DFT results

monoclinic ordered CuGeAs₀.₅P₁.₅ in C2 by r²SCAN => resistivity–mean free path product along the worst axis 16.5 ×10⁻¹⁶ Ω m²